Simulation summary

PBEsol gives VMoC (I4̄m2) an energy of formation of -0.26 eV/atom.